First-principles data

1. Al7BN8 (No. 8), carbon dopant on an aluminum site, ordered alloy, Wyckoff position 4b, coordinated by 4 N at an average distance of 1.90 Å: DFT (r2SCAN) closest carbon–nitrogen distance, charge state -3 1.29 Å, Δr(C) from the lattice site, q = -3 1.91 Å
2. Si2ON2 (Cmc21), C on Si's site: DD-RSH-CAM (remark: this charge state isn't settled) closest carbon–nitrogen distance, charge state -4 1.50 Å, Δr(C) from the lattice site, q = -4 1.33 Å